First-principles data

tetragonal KAg2SbTe4 (I-42m, No. 121), (100) facet, 7.3 Å thick film
functional: SevenNet-l3i5 (machine-learned potential)
γ_surf: 0.08 J/m2